Computed values

orthorhombic InSn$_2$Bi (Pmmn) by r²SCAN+rVV10 => reflectivity (450 nm) 85 %, reflectivity (550 nm) 84 %, reflectivity (633 nm) 83 %, reflectivity (650 nm) 82 %
ErPtZn (Pnma) by r2SCAN meta-GGA => reflectivity (450 nm) 49 %, reflectivity (550 nm) 51 %, reflectivity (633 nm) 56 %, reflectivity (650 nm) 59 %
hexagonal Y$_3$Rh$_2$PdSn$_3$ (P$\bar{6}$2m) by r2SCAN meta-GGA => reflectivity (450 nm) 43 %, reflectivity (550 nm) 50 %, reflectivity (633 nm) 53 %, reflectivity (650 nm) 53 %
orthorhombic Cu$_3$Ag$_2$Al$_8$ (Cmmm) by r2SCAN meta-GGA => reflectivity (450 nm) 66 %, reflectivity (550 nm) 60 %, reflectivity (633 nm) 51 %, reflectivity (650 nm) 49 %
tetragonal Mg$_2$IrAu (I4/mmm) by r2SCAN meta-GGA => reflectivity (450 nm) 55 %, reflectivity (550 nm) 62 %, reflectivity (633 nm) 65 %, reflectivity (650 nm) 65 %
TiCrB4 (Immm) by r2SCAN meta-GGA => reflectivity (450 nm) 48 %, reflectivity (550 nm) 53 %, reflectivity (633 nm) 56 %, reflectivity (650 nm) 56 %
orthorhombic Ba$_4$Zn$_3$Ga (Pmm2) by r2SCAN meta-GGA => reflectivity (450 nm) 52 %, reflectivity (550 nm) 52 %, reflectivity (633 nm) 55 %, reflectivity (650 nm) 55 %
SrGeN (P4/nmm) by r2SCAN meta-GGA => reflectivity (450 nm) 27 %, reflectivity (550 nm) 61 %, reflectivity (633 nm) 64 %, reflectivity (650 nm) 64 %
orthorhombic Sr$_2$IrIn (Amm2) by r2SCAN meta-GGA => reflectivity (450 nm) 51 %, reflectivity (550 nm) 50 %, reflectivity (633 nm) 47 %, reflectivity (650 nm) 47 %
trigonal Ag$_4$ZnAl$_7$ (P$\bar{3}$m1) by r2SCAN meta-GGA => reflectivity (450 nm) 73 %, reflectivity (550 nm) 75 %, reflectivity (633 nm) 81 %, reflectivity (650 nm) 81 %
rhombohedral Cu$_4$Zn$_3$Ga$_2$ (R$\bar{3}$m) by r2SCAN meta-GGA => reflectivity (450 nm) 59 %, reflectivity (550 nm) 57 %, reflectivity (633 nm) 66 %, reflectivity (650 nm) 66 %
monoclinic NaGeTeO$_5$ (C2/c) by r2SCAN meta-GGA => reflectivity (450 nm) 12 %, reflectivity (550 nm) 8 %, reflectivity (633 nm) 7 %, reflectivity (650 nm) 7 %